First-principles data

| crystal | space group | method | remark | E_mix (ref. Rb₂TiBrCl₅ and K₂TiBrCl₅, both I4mm) [meV per atom] |
|---|---|---|---|---|
| KRbTiBrCl₅ | Imm2 | SOGGA | doubtful: the cell and its end members may not have kept one structure | 0.685 |